Relaxed structures from a DFT study of a Si dangling bond (backed by two Si and one O) near the interface of HfO2 on Si(001)

They can include metastable forms and reference structures, such as a clean host or a free molecule. Learned potentials proposed many of the starting structures, and made any amorphous part.

A reaction's end (H4Hf39O90Si104, charge +1, net moment 1 μB), relaxed in r2SCAN:
237
Lattice="10.8885 0 0 0 10.8885 0 -0.3885 -0.5417 31.6355" pbc="T T T"
O 1.329 9.368 0.143
O 1.199 4.171 0.257
Si 7.641 8.389 0.389
Si 0.156 10.495 0.4
Si 5.356 10.71 0.411
Si 2.4 3.086 0.554
Si 10.866 5.203 0.638
Si 7.441 3.191 0.73
Si 5.827 4.987 0.716
Si 2.385 8.236 0.685
Si 1.224 1.332 1.682
Si 9.32 9.498 1.695
Si 6.523 1.35 1.83
Si 9.3 4.046 1.918
Si 3.969 4.13 1.927
Si 6.686 6.81 1.896
Si 3.921 9.519 1.874
Si 1.127 6.767 1.962
Si 8.004 0.004 3.109
Si 10.719 2.628 3.147
Si 2.547 0.038 3.176
Si 5.276 8.148 3.228
Si 10.622 8.174 3.203
Si 5.213 2.678 3.28
Si 2.578 5.469 3.271
Si 8.047 5.49 3.295
Si 9.344 1.332 4.542
Si 1.183 4.044 4.534
Si 1.15 9.549 4.523
Si 6.657 9.543 4.532
Si 3.866 1.344 4.631
Si 6.622 4.085 4.577
Si 3.901 6.835 4.624
Si 9.373 6.83 4.658
Si 5.283 -0.011 5.928
Si 10.691 -0.006 5.926
Si 8 2.717 5.916
Si 10.751 5.43 5.937
Si 2.512 8.2 5.929
Si 2.518 2.727 5.959
Si 5.26 5.447 5.954
Si 7.979 8.199 5.951
Si 1.151 1.366 7.296
Si 6.633 1.363 7.301
Si 3.891 4.093 7.32
Si 9.359 4.086 7.28
Si 1.194 6.809 7.318
Si 6.621 6.83 7.297
Si 3.9 9.535 7.286
Si 9.342 9.541 7.322
Si 2.539 0.018 8.631
Si 8.001 5.467 8.625
Si 7.981 0.007 8.693
Si 5.273 2.734 8.665
Si 10.705 2.739 8.663
Si 2.549 5.459 8.702
Si 5.245 8.171 8.659
Si 10.7 8.17 8.671
Si 3.881 1.373 10.008
Si 9.347 1.397 10.031
Si 6.646 4.133 9.998
Si 9.337 6.804 10.032
Si 1.198 9.544 10.002
Si 6.588 9.525 10.044
Si 1.168 4.089 10.054
Si 3.928 6.815 10.062
Si 5.217 0.025 11.386
Si 10.741 0.039 11.355
Si 2.556 2.734 11.406
Si 8.003 2.802 11.369
Si 5.301 5.445 11.421
Si 10.695 5.46 11.415
Si 7.925 8.117 11.395
Si 2.553 8.197 11.381
Si 9.333 9.539 12.604
Si 6.563 1.485 12.652
Si 1.225 6.809 12.729
Si 1.2 1.377 12.783
Si 3.947 4.071 12.777
Si 9.338 4.122 12.821
Si 3.877 9.549 12.788
Si 6.62 6.757 12.881
Si 7.972 0.117 13.838
Si 10.671 8.187 13.959
Si -0.116 2.798 14.146
Si 2.628 5.464 14.112
Si 2.533 0.027 14.191
Si 5.28 2.732 14.213
Si 5.22 8.182 14.162
Si 7.974 5.371 14.319
Si 9.247 1.43 15.249
Si 6.666 9.699 15.216
Si 9.461 6.82 15.438
Si 1.082 9.502 15.404
Si 1.279 4.146 15.538
Si 3.93 1.347 15.601
Si 3.86 6.857 15.61
Si 6.533 4.039 15.783
Si 8.129 8.426 16.433
Si 10.314 -0.154 16.52
Si 0.337 5.937 16.742
Si 1.937 7.727 16.668
Si 5.486 0.034 16.844
Si 2.884 3.029 16.911
Si 5.032 5.365 17.074
O 9.197 9.586 17.184
O 7.059 7.745 17.406
O 3.918 4.184 17.537
O 6.447 1.146 17.615
Si 6.903 2.717 17.83
O 10.641 0.51 17.999
O 4.944 9.855 18.011
H 8.346 2.798 18.13
H 2.148 8.162 18.066
O 0.033 5.46 18.265
O 2.479 2.328 18.358
O 5.634 5.95 18.495
Hf 5.937 8.035 19.03
O 6.085 3.299 19.175
Hf 9.283 10.258 19.245
Hf 1.018 1.421 19.461
O 7.646 9.175 19.458
O 1.674 10.312 19.543
O 3.834 7.868 19.604
Hf 3.647 9.976 19.733
O 10.615 2.877 19.821
O 8.62 6.22 19.796
O 8.158 0.932 19.86
O 4.567 1.001 20.025
Hf 10.138 4.888 19.972
Hf 4.009 3.118 20.16
O 10.127 8.751 20.229
Hf 6.879 5.084 20.364
O 2.532 4.454 20.455
O 8.48 3.814 20.613
O 6.567 7.148 20.731
O 5.391 9.503 20.714
Hf 6.426 0.412 20.833
O 10.508 0.397 20.782
O 4.886 4.914 20.944
O 2.188 1.928 21.043
Hf 3.289 6.532 21.096
Hf 8.456 7.868 21.168
Hf 9.184 2.039 21.358
O 0.425 5.271 21.517
Hf 0.839 9.571 21.479
O 1.538 7.633 21.563
O 2.918 10.069 21.661
O 7.583 9.883 21.91
O 7.231 1.872 22.051
O 4.213 2.79 22.186
Hf 1.67 3.75 22.261
O 4.424 7.474 22.338
O 6.918 4.997 22.419
O 9.169 6.305 22.361
O -0.221 2.799 22.557
O 5.306 0.298 22.692
Hf 3.306 0.846 22.732
O 10.111 8.682 22.747
Hf 5.664 8.926 22.833
O 3.066 5.313 22.89
Hf 0.186 6.734 22.999
Hf 5.093 4.479 23.193
O 7.454 7.936 23.245
O 0.976 -0.359 23.311
O 9.154 0.779 23.383
O 2.063 2.193 23.63
Hf 8.621 9.733 23.761
Hf 6.821 1.441 24.039
O 0.888 4.998 24.032
Hf 7.873 5.973 24.007
Hf 0.218 1.43 24.077
O 6.172 3.249 24.305
O 1.664 7.674 24.324
O 3.304 -0.281 24.476
O 5.771 5.961 24.505
O 6.723 10.302 24.509
O 9.956 6.629 24.809
O 4.951 8.548 24.754
Hf 2.661 5.922 24.927
O 3.734 4.168 25.081
O 8.583 4.398 25.185
Hf 1.671 9.535 25.269
O 5.124 1.357 25.51
O 0.286 2.819 25.518
O 8.01 1.475 25.747
O 8.957 9.594 25.7
O 0.751 0.372 25.795
Hf 10.547 4.759 25.753
O 7.683 7.035 25.82
Hf 4.811 10.277 25.878
Hf 5.705 7.217 26.117
Hf 4.359 2.935 26.468
O 1.447 5.61 26.514
O 3.685 6.786 26.462
Hf 9.449 7.73 26.58
O 0.393 8.646 26.728
Hf 7.802 3.254 26.806
O 3.091 9.466 26.771
O 5.938 4.136 26.877
O 6.237 9.161 27.031
Hf 8.03 -0.159 27.296
O 9.786 3.344 27.324
Hf 0.485 1.793 27.362
O 2.498 2.671 27.369
O 9.919 5.947 27.483
O 4.517 0.334 27.895
O 9.833 0.461 27.861
O 7.114 1.672 27.996
Hf 2.348 6.643 28.099
O 6.144 6.697 28.108
O 8.922 8.862 28.203
O 1.449 0.194 28.544
O 7.841 4.293 28.71
O 3.681 5.258 28.664
Hf -0.051 9.696 28.714
O 4.747 2.924 28.774
Hf 3.15 9.911 28.793
Hf 5.869 4.85 28.876
Hf 10.078 4.588 29.011
O 1.67 8.446 28.993
O 0.516 2.95 29.096
O 6.954 -0.472 29.164
Hf 2.484 3.612 29.183
O 1.2 5.351 29.155
O 4.399 8.418 29.216
Hf 6.382 8.452 29.184
Hf 5.662 1.142 29.271
O 7.505 7.354 30.499
O 10.206 10.249 30.511
O 4.434 -0.053 30.607
O 2.777 2.425 30.755
O 5.381 4.868 30.786
H 7.25 2.31 30.88
O 9.774 5.116 30.891
H 2.651 7.01 31.168
O 6.086 9.019 31.558

A reaction's end (H4Hf39O90Si104, charge +1, net moment 1 μB), relaxed in r2SCAN:
237
Lattice="10.8885 0 0 0 10.8885 0 -0.3885 -0.5417 31.6355" pbc="T T T"
O 1.331 9.343 0.158
O 1.197 4.139 0.268
Si 7.637 8.371 0.373
Si 0.162 10.474 0.403
Si 5.356 10.699 0.424
Si 2.413 3.066 0.53
Si 10.876 5.18 0.65
Si 7.451 3.17 0.725
Si 5.832 4.963 0.718
Si 2.393 8.21 0.68
Si 1.243 1.306 1.671
Si 9.326 9.466 1.686
Si 6.539 1.327 1.83
Si 9.308 4.015 1.917
Si 3.979 4.095 1.921
Si 6.7 6.784 1.889
Si 3.93 9.489 1.874
Si 1.146 6.737 1.964
Si 8.015 -0.029 3.099
Si 10.732 2.593 3.136
Si 2.555 0.006 3.168
Si 5.287 8.113 3.22
Si 10.631 8.142 3.193
Si 5.223 2.646 3.274
Si 2.592 5.432 3.265
Si 8.057 5.46 3.287
Si 9.359 1.293 4.529
Si 1.196 4.005 4.521
Si 1.161 9.512 4.511
Si 6.671 9.505 4.518
Si 3.881 1.304 4.619
Si 6.634 4.051 4.564
Si 3.918 6.793 4.615
Si 9.389 6.793 4.647
Si 5.296 -0.054 5.91
Si 10.702 -0.047 5.911
Si 2.53 2.684 5.942
Si 8.011 2.676 5.898
Si 5.275 5.404 5.942
Si 10.765 5.388 5.92
Si 2.525 8.157 5.912
Si 7.992 8.158 5.934
Si 1.165 1.32 7.276
Si 6.645 1.318 7.279
Si 3.906 4.043 7.301
Si 9.375 4.04 7.259
Si 1.21 6.761 7.298
Si 6.638 6.785 7.279
Si 3.917 9.488 7.266
Si 9.357 9.495 7.303
Si 2.552 -0.034 8.604
Si 5.279 2.675 8.645
Si 10.719 2.69 8.639
Si 8.018 5.419 8.602
Si 5.261 8.122 8.638
Si 10.718 8.122 8.647
Si 7.994 -0.039 8.665
Si 2.566 5.407 8.678
Si 3.885 1.31 9.991
Si 9.368 1.338 10.001
Si 1.191 4.03 10.028
Si 6.662 4.072 9.96
Si 3.943 6.762 10.034
Si 9.359 6.753 10.005
Si 1.221 9.488 9.977
Si 6.61 9.476 10.016
Si -0.125 -0.021 11.324
Si 8.018 2.736 11.326
Si 5.219 -0.051 11.36
Si 2.555 2.66 11.394
Si 5.315 5.382 11.373
Si 10.732 5.413 11.378
Si 2.569 8.14 11.358
Si 7.955 8.075 11.361
Si 6.557 1.431 12.601
Si 9.369 9.489 12.587
Si 3.948 4.021 12.727
Si 1.247 6.761 12.716
Si 1.192 1.302 12.785
Si 9.359 4.071 12.751
Si 6.631 6.713 12.805
Si 3.891 9.47 12.784
Si 7.942 0.019 13.77
Si 10.686 8.124 13.964
Si 5.285 2.68 14.149
Si -0.1 2.772 14.117
Si 2.654 5.403 14.085
Si 5.233 8.069 14.14
Si 2.563 -0.032 14.192
Si 8.008 5.349 14.202
Si 9.093 1.508 15.141
Si 6.701 9.566 15.172
Si 9.488 6.723 15.415
Si 1.25 9.289 15.404
Si 1.329 4.079 15.512
H 10.07 0.323 15.563
Si 3.978 1.286 15.573
Si 6.63 4.004 15.635
Si 3.972 6.671 15.629
Si 8.117 8.274 16.438
Si 0.352 5.827 16.732
Si 2.054 7.519 16.684
Si 10.545 10.289 16.735
Si 5.541 -0.059 16.755
Si 7.68 2.257 16.858
Si 2.914 2.938 16.889
Si 5.158 5.172 17.121
O 9.226 9.392 17.218
O 6.639 1.06 17.336
O 6.963 7.612 17.323
O 4.033 3.992 17.562
O 10.573 0.396 18.003
O 4.981 9.857 17.957
H 2.2 8.024 18.066
O -0.019 5.396 18.237
O 2.31 2.305 18.261
O 5.716 5.744 18.547
Hf 5.955 7.988 19.04
O 7.689 8.989 19.377
Hf 9.173 10.253 19.351
Hf 0.989 1.413 19.491
O 1.654 10.3 19.528
O 3.898 7.893 19.585
Hf 3.664 10.007 19.719
O 10.544 2.836 19.765
O 8.566 6.15 19.84
O 8.055 0.945 19.87
O 4.319 1.072 19.913
O 5.969 3.023 20.035
Hf 10.101 4.86 19.988
Hf 3.937 3.183 20.235
O 10.093 8.758 20.301
O 2.474 4.566 20.489
Hf 6.824 4.96 20.466
O 5.483 9.737 20.622
O 8.496 3.784 20.68
O 10.46 0.387 20.784
Hf 6.223 0.912 20.784
O 6.508 7.133 20.75
O 2.077 1.982 21.072
O 4.808 5.067 21.069
Hf 3.327 6.627 21.153
Hf 8.376 7.853 21.179
Hf 9.193 2.018 21.406
Hf 0.843 9.586 21.485
O 0.343 5.289 21.55
O 1.513 7.657 21.576
O 2.933 10.081 21.632
O 7.664 9.901 21.847
O 7.292 1.946 22.198
O 4.041 2.886 22.252
Hf 1.657 3.83 22.305
O 4.411 7.688 22.336
O 9.135 6.362 22.414
O 6.897 4.947 22.51
O 5.225 0.468 22.643
O -0.229 2.841 22.556
Hf 3.181 0.866 22.769
Hf 5.701 9.124 22.757
O 3.029 5.452 22.941
O 10.194 8.75 22.853
Hf 0.159 6.779 23.01
Hf 5.01 4.545 23.243
O 7.419 7.981 23.236
O 1.072 -0.217 23.254
O 9.222 0.791 23.396
O 2.033 2.278 23.689
Hf 8.626 9.774 23.718
Hf 7.84 6.023 24.029
Hf 0.202 1.499 24.101
Hf 6.784 1.501 24.119
O 0.862 5.056 24.067
O 1.634 7.749 24.346
O 5.958 3.253 24.423
O 6.695 10.366 24.399
O 3.292 -0.236 24.508
O 5.732 6.013 24.517
O 9.933 6.672 24.841
O 4.974 8.616 24.756
Hf 2.616 6.016 24.966
O 3.664 4.266 25.098
O 8.547 4.435 25.222
Hf 1.649 9.588 25.287
O 0.254 2.88 25.549
O 5.142 1.333 25.611
O 8.871 9.635 25.706
O 0.719 0.416 25.797
O 8.003 1.53 25.77
Hf 10.519 4.823 25.781
O 7.655 7.069 25.839
Hf 4.767 10.282 25.921
Hf 5.68 7.277 26.103
Hf 4.4 3.012 26.405
O 3.666 6.859 26.493
O 1.414 5.687 26.559
Hf 9.411 7.789 26.582
O 0.351 8.723 26.74
O 3.044 9.506 26.802
Hf 7.81 3.304 26.869
O 5.953 4.206 26.9
O 6.231 9.216 27.051
Hf 8.017 -0.121 27.322
O 2.522 2.71 27.341
Hf 0.49 1.844 27.372
O 9.788 3.404 27.368
O 9.894 6.011 27.518
O 9.824 0.517 27.874
O 4.494 0.331 27.957
O 7.098 1.71 28.024
Hf 2.354 6.696 28.137
O 6.131 6.747 28.11
O 8.899 8.919 28.22
O 1.437 0.239 28.558
O 3.692 5.305 28.678
Hf -0.067 9.74 28.702
O 4.744 2.964 28.761
O 7.834 4.335 28.753
Hf 3.123 9.95 28.84
Hf 5.868 4.906 28.887
Hf 10.112 4.647 29.031
O 1.639 8.484 29.015
O 0.549 2.995 29.097
O 6.935 -0.434 29.198
Hf 2.526 3.635 29.156
O 1.217 5.389 29.19
O 4.367 8.432 29.226
Hf 6.356 8.489 29.185
Hf 5.64 1.178 29.288
O 7.484 7.35 30.481
O 10.21 10.25 30.526
O 4.415 -0.047 30.644
O 2.793 2.43 30.734
O 5.359 4.864 30.8
H 7.275 2.294 30.88
O 9.778 5.127 30.923
H 2.659 6.994 31.16
O 6.082 9.008 31.569

A reaction's end (H4Hf39O90Si104, charge +1, net moment 1 μB), relaxed in HSE06:
237
Lattice="10.8885 0 0 0 10.8885 0 -0.3885 -0.5417 31.6355" pbc="T T T"
O 1.341 9.358 0.189
O 1.187 4.14 0.314
Si 7.643 8.398 0.4
Si 0.169 10.484 0.405
Si 5.378 10.729 0.447
Si 2.408 3.076 0.556
Si 5.839 4.974 0.736
Si 10.871 5.191 0.659
Si 2.401 8.228 0.708
Si 7.454 3.186 0.768
Si 1.238 1.318 1.686
Si 9.335 9.486 1.703
Si 6.544 1.346 1.87
Si 9.308 4.037 1.943
Si 3.981 4.108 1.935
Si 6.698 6.803 1.902
Si 3.937 9.515 1.889
Si 1.142 6.751 1.975
Si 8.023 -0.015 3.121
Si 2.553 0.023 3.181
Si 10.731 2.607 3.15
Si 5.285 8.131 3.232
Si 10.63 8.157 3.205
Si 5.219 2.665 3.294
Si 2.591 5.446 3.274
Si 8.051 5.481 3.302
Si 9.36 1.309 4.543
Si 1.195 4.019 4.527
Si 1.159 9.527 4.517
Si 6.67 9.52 4.527
Si 3.874 1.321 4.63
Si 6.63 4.071 4.574
Si 3.914 6.811 4.621
Si 9.384 6.812 4.656
Si 5.292 -0.039 5.916
Si 10.702 -0.035 5.924
Si 8.005 2.693 5.905
Si 10.76 5.401 5.924
Si 2.518 8.172 5.917
Si 7.987 8.174 5.947
Si 2.524 2.7 5.953
Si 5.269 5.421 5.95
Si 1.163 1.335 7.28
Si 6.64 1.334 7.278
Si 3.9 4.059 7.303
Si 9.369 4.055 7.256
Si 1.202 6.776 7.295
Si 6.632 6.799 7.282
Si 3.91 9.504 7.263
Si 9.351 9.509 7.308
Si 2.548 -0.022 8.612
Si 5.273 2.689 8.65
Si 10.709 2.704 8.641
Si 8.011 5.429 8.606
Si 5.251 8.139 8.636
Si 7.986 -0.021 8.671
Si 2.554 5.422 8.681
Si 10.709 8.13 8.656
Si 3.883 1.325 9.99
Si 9.359 1.355 9.999
Si 1.175 4.047 10.019
Si 6.653 4.085 9.958
Si 3.93 6.78 10.021
Si 9.35 6.757 10.006
Si 1.207 9.504 9.972
Si 6.596 9.494 10.004
Si -0.138 -0.006 11.327
Si 8.012 2.754 11.336
Si 7.938 8.09 11.35
Si 5.219 -0.035 11.372
Si 2.537 2.675 11.384
Si 5.299 5.4 11.365
Si 10.714 5.411 11.397
Si 2.555 8.153 11.354
Si 6.574 1.43 12.603
Si 9.35 9.491 12.566
Si 3.932 4.032 12.698
Si 1.237 6.768 12.704
Si 1.187 1.323 12.774
Si 9.357 4.061 12.776
Si 6.619 6.73 12.786
Si 3.872 9.487 12.768
Si 7.981 0.042 13.803
Si 10.682 8.147 13.948
Si 5.269 2.698 14.118
Si 2.639 5.41 14.08
Si 5.207 8.081 14.126
Si 2.532 -0.034 14.179
Si -0.137 2.724 14.152
Si 7.985 5.372 14.194
Si 6.658 9.597 15.126
Si 9.233 1.322 15.286
Si 9.455 6.77 15.388
Si 1.108 9.416 15.414
Si 3.954 1.308 15.523
Si 1.294 4.094 15.482
Si 6.583 4.029 15.585
Si 3.912 6.719 15.611
Si 8.094 8.352 16.433
Si 1.977 7.614 16.637
Si 10.313 10.598 16.555
Si 5.536 -0.01 16.74
Si 0.323 5.865 16.707
Si 7.672 2.298 16.764
Si 2.894 2.961 16.866
Si 5.128 5.205 17.091
O 9.161 9.488 17.176
O 6.623 1.114 17.28
O 6.954 7.668 17.31
O 4.01 4.02 17.508
O 4.981 9.911 17.942
O 10.579 0.41 18.012
H 8.365 2.832 17.959
H 2.186 8.038 18.037
O 2.317 2.296 18.226
O -0.034 5.405 18.203
O 5.711 5.757 18.51
Hf 5.97 7.994 19.049
Hf 9.225 10.227 19.312
O 7.725 8.964 19.398
Hf 0.999 1.396 19.46
O 1.672 10.297 19.532
O 3.906 7.896 19.57
Hf 3.676 10.006 19.712
O 10.572 2.832 19.777
O 8.081 0.889 19.884
O 4.338 1.064 19.94
O 8.579 6.134 19.851
O 5.981 3.011 20.049
Hf 10.114 4.848 19.968
Hf 3.957 3.169 20.26
O 10.111 8.744 20.305
O 2.494 4.561 20.494
Hf 6.838 4.944 20.472
O 5.497 9.719 20.604
O 8.515 3.769 20.668
O 6.522 7.11 20.736
O 10.488 0.375 20.769
Hf 6.249 0.881 20.788
O 2.099 1.982 21.054
O 4.823 5.054 21.07
Hf 3.338 6.617 21.144
Hf 8.385 7.844 21.173
Hf 9.212 1.999 21.388
O 0.347 5.277 21.539
Hf 0.855 9.576 21.476
O 1.522 7.645 21.578
O 2.945 10.072 21.627
O 7.626 9.889 21.881
O 7.315 1.921 22.197
O 4.054 2.876 22.265
Hf 1.657 3.816 22.292
O 4.425 7.674 22.323
O 9.143 6.356 22.419
O 6.908 4.934 22.511
O 5.238 0.453 22.644
O -0.219 2.821 22.554
Hf 3.19 0.857 22.755
O 10.193 8.741 22.847
Hf 5.704 9.11 22.763
O 3.04 5.444 22.936
Hf 0.162 6.77 23.002
Hf 5.019 4.539 23.243
O 7.425 7.965 23.241
O 1.089 -0.237 23.256
O 9.246 0.761 23.389
O 2.038 2.261 23.673
Hf 8.624 9.758 23.716
Hf 7.848 6.012 24.028
Hf 0.214 1.482 24.091
Hf 6.773 1.491 24.11
O 0.87 5.049 24.059
O 1.635 7.735 24.347
O 5.968 3.246 24.427
O 6.687 10.357 24.423
O 3.31 -0.259 24.497
O 5.748 5.997 24.521
O 9.939 6.653 24.841
O 4.986 8.59 24.759
Hf 2.617 6.003 24.952
O 3.674 4.259 25.089
O 8.556 4.421 25.225
Hf 1.665 9.581 25.271
O 0.258 2.86 25.544
O 5.131 1.328 25.601
O 8.875 9.613 25.704
O 0.739 0.405 25.791
O 7.995 1.516 25.764
Hf 10.524 4.803 25.773
O 7.664 7.049 25.846
Hf 4.792 10.268 25.902
Hf 5.689 7.255 26.109
Hf 4.4 3.005 26.395
O 1.42 5.664 26.548
O 3.667 6.835 26.49
Hf 9.425 7.773 26.573
O 0.358 8.717 26.736
O 3.065 9.49 26.787
Hf 7.816 3.289 26.864
O 5.954 4.18 26.912
O 6.237 9.19 27.052
Hf 8.035 -0.134 27.314
O 2.532 2.697 27.344
Hf 0.503 1.828 27.363
O 9.796 3.389 27.363
O 9.911 5.992 27.514
O 4.516 0.31 27.948
O 9.844 0.496 27.865
O 7.124 1.695 28.026
Hf 2.345 6.658 28.12
O 6.126 6.729 28.124
O 8.919 8.904 28.213
O 1.451 0.217 28.553
O 7.84 4.322 28.746
O 3.692 5.283 28.683
Hf -0.053 9.724 28.692
O 4.751 2.943 28.779
Hf 3.137 9.927 28.801
Hf 5.867 4.881 28.893
Hf 10.111 4.626 29.025
O 1.662 8.457 28.994
O 0.553 2.978 29.088
O 6.957 -0.449 29.185
Hf 2.527 3.616 29.16
O 1.222 5.36 29.188
Hf 6.379 8.481 29.178
Hf 5.658 1.157 29.276
O 4.405 8.465 29.269
O 7.49 7.377 30.514
O 10.231 10.239 30.525
O 4.468 -0.004 30.674
O 2.776 2.442 30.762
O 5.379 4.847 30.814
H 7.288 2.301 30.931
O 9.788 5.111 30.922
H 2.665 7.008 31.193
O 6.106 9.04 31.624

A reaction's end (H4Hf39O90Si104, charge +1, net moment 1 μB), relaxed in HSE06:
237
Lattice="10.8885 0 0 0 10.8885 0 -0.3885 -0.5417 31.6355" pbc="T T T"
O 1.324 9.339 0.186
O 1.19 4.127 0.297
Si 7.638 8.375 0.393
Si 0.164 10.475 0.416
Si 5.363 10.701 0.438
Si 2.409 3.061 0.548
Si 5.831 4.957 0.743
Si 10.875 5.175 0.663
Si 2.388 8.21 0.702
Si 7.444 3.168 0.76
Si 1.241 1.303 1.685
Si 9.326 9.467 1.697
Si 6.537 1.32 1.852
Si 9.308 4.012 1.929
Si 3.975 4.088 1.935
Si 6.697 6.784 1.899
Si 3.929 9.489 1.883
Si 1.142 6.731 1.977
Si 8.014 -0.036 3.11
Si 10.728 2.587 3.142
Si 2.553 0.002 3.174
Si 5.281 8.109 3.225
Si 10.623 8.135 3.196
Si 5.216 2.638 3.281
Si 2.588 5.425 3.272
Si 8.054 5.457 3.288
Si 9.356 1.286 4.531
Si 1.191 3.997 4.521
Si 1.156 9.504 4.505
Si 6.666 9.497 4.519
Si 3.874 1.296 4.623
Si 6.63 4.045 4.555
Si 3.913 6.788 4.614
Si 9.382 6.787 4.647
Si 5.29 -0.064 5.904
Si 10.699 -0.058 5.904
Si 2.523 2.675 5.938
Si 8.002 2.669 5.885
Si 5.271 5.393 5.928
Si 10.758 5.378 5.912
Si 2.515 8.15 5.901
Si 7.984 8.148 5.93
Si 9.365 4.029 7.241
Si 1.161 1.307 7.265
Si 6.641 1.309 7.263
Si 3.905 4.032 7.283
Si 1.202 6.753 7.282
Si 6.629 6.771 7.264
Si 3.905 9.479 7.251
Si 9.352 9.483 7.29
Si 2.544 -0.048 8.591
Si 7.988 -0.049 8.641
Si 5.272 2.661 8.624
Si 10.705 2.675 8.613
Si 2.562 5.397 8.646
Si 8.009 5.403 8.58
Si 5.248 8.108 8.61
Si 10.709 8.108 8.631
Si 6.653 4.056 9.935
Si 3.883 1.295 9.969
Si 9.36 1.322 9.978
Si 1.186 4.018 9.978
Si 9.348 6.733 9.979
Si 3.926 6.755 10.002
Si 1.205 9.479 9.959
Si 6.597 9.464 9.974
Si 5.22 -0.073 11.329
Si 10.745 -0.036 11.306
Si 2.528 2.642 11.342
Si 8.011 2.721 11.296
Si 5.298 5.371 11.328
Si 10.734 5.389 11.332
Si 2.554 8.126 11.329
Si 7.94 8.069 11.312
Si 6.588 1.379 12.569
Si 9.341 9.465 12.555
Si 3.913 4.014 12.656
Si 9.399 4.022 12.702
Si 6.615 6.707 12.745
Si 1.218 6.752 12.678
Si 3.877 9.458 12.745
Si 1.188 1.292 12.751
Si 7.969 0.003 13.79
Si 10.671 8.122 13.928
Si 5.212 2.619 14.031
Si 2.599 5.368 14.025
Si 2.532 -0.067 14.145
Si -0.135 2.698 14.115
Si 8.072 5.382 14.076
Si 5.231 8.069 14.092
Si 6.672 9.559 15.151
Si 9.264 1.27 15.261
Si 6.788 3.822 15.301
Si 9.453 6.756 15.399
Si 1.098 9.4 15.391
Si 3.943 1.265 15.517
Si 1.274 4.07 15.464
Si 3.826 6.752 15.513
H 6.111 4.868 16.297
Si 8.094 8.321 16.456
Si 1.933 7.603 16.619
Si 10.33 10.569 16.555
Si 5.521 -0.041 16.724
Si 7.709 2.223 16.742
Si 0.311 5.832 16.694
Si 2.862 2.919 16.808
Si 4.834 5.389 17.182
O 9.176 9.465 17.19
O 6.617 1.095 17.258
O 3.998 4.006 17.411
O 6.973 7.647 17.377
O 10.598 0.404 18.004
H 2.222 7.997 18.014
O 4.977 9.911 17.96
O 2.304 2.276 18.185
O -0.038 5.394 18.201
O 5.502 5.869 18.543
Hf 5.959 8.049 19.085
Hf 9.245 10.245 19.311
O 7.727 9.004 19.428
Hf 1.009 1.421 19.462
O 1.676 10.317 19.546
O 3.881 7.942 19.611
Hf 3.672 10.04 19.731
O 10.574 2.847 19.778
O 8.1 0.915 19.881
O 8.58 6.144 19.869
O 4.386 1.085 19.973
O 6.011 3.074 20.049
Hf 10.122 4.862 19.977
Hf 4.007 3.184 20.333
O 10.116 8.761 20.317
O 2.533 4.579 20.507
Hf 6.864 4.956 20.554
O 5.497 9.719 20.624
O 8.54 3.789 20.716
O 6.529 7.125 20.747
O 10.498 0.393 20.772
Hf 6.286 0.838 20.823
O 2.121 2.007 21.056
O 4.847 5.075 21.142
Hf 3.348 6.64 21.174
Hf 8.39 7.869 21.183
Hf 9.223 2.009 21.407
O 0.363 5.302 21.54
Hf 0.861 9.6 21.492
O 1.531 7.669 21.601
O 2.949 10.095 21.643
O 7.604 9.948 21.904
O 7.318 1.928 22.216
O 4.086 2.881 22.315
Hf 1.662 3.84 22.302
O 9.15 6.382 22.43
O 4.433 7.69 22.357
O -0.205 2.842 22.559
O 6.934 4.934 22.565
O 5.241 0.452 22.674
Hf 3.193 0.868 22.786
Hf 5.702 9.13 22.81
O 10.197 8.769 22.858
O 3.039 5.461 22.961
Hf 0.169 6.794 23.015
O 7.439 7.998 23.244
O 1.103 -0.204 23.263
Hf 5.025 4.566 23.296
O 9.267 0.782 23.393
O 2.046 2.29 23.683
Hf 8.629 9.788 23.736
Hf 0.224 1.508 24.107
Hf 6.766 1.51 24.135
O 0.868 5.072 24.073
Hf 7.871 6.046 24.059
O 1.637 7.759 24.364
O 3.314 -0.242 24.519
O 5.978 3.268 24.472
O 5.769 6.03 24.543
O 6.701 10.378 24.457
O 4.992 8.616 24.786
O 9.944 6.68 24.854
Hf 2.615 6.029 24.979
O 3.688 4.293 25.116
O 8.565 4.451 25.248
Hf 1.668 9.6 25.301
O 5.127 1.346 25.621
O 0.269 2.887 25.559
O 8.892 9.64 25.716
O 0.742 0.428 25.802
O 8.004 1.539 25.772
Hf 10.534 4.827 25.795
O 7.674 7.09 25.861
Hf 4.787 10.29 25.94
Hf 5.698 7.279 26.139
Hf 4.414 3.03 26.423
O 3.674 6.865 26.505
O 1.427 5.696 26.572
Hf 9.437 7.797 26.595
O 0.365 8.741 26.753
O 3.061 9.518 26.812
Hf 7.826 3.307 26.88
O 5.97 4.207 26.931
O 6.238 9.207 27.077
Hf 8.041 -0.12 27.332
Hf 0.51 1.85 27.379
O 2.54 2.72 27.357
O 9.806 3.412 27.375
O 9.914 6.016 27.529
O 9.846 0.523 27.88
O 4.521 0.322 27.972
O 7.122 1.705 28.033
O 6.142 6.745 28.139
Hf 2.375 6.692 28.153
O 8.927 8.932 28.226
O 1.455 0.243 28.566
O 3.71 5.297 28.69
Hf -0.047 9.75 28.713
O 4.763 2.956 28.779
O 7.852 4.331 28.763
Hf 3.139 9.953 28.845
Hf 5.885 4.898 28.913
Hf 10.127 4.649 29.04
O 1.657 8.487 29.018
O 0.564 3.002 29.098
O 6.957 -0.436 29.206
Hf 2.538 3.636 29.175
O 1.238 5.386 29.202
O 4.373 8.435 29.24
Hf 6.359 8.494 29.206
Hf 5.668 1.173 29.298
O 7.485 7.36 30.503
O 10.23 10.255 30.539
O 4.44 -0.041 30.657
O 2.786 2.434 30.756
O 5.368 4.84 30.822
H 7.263 2.292 30.914
O 9.794 5.12 30.932
H 2.65 6.995 31.181
O 6.087 9.011 31.59
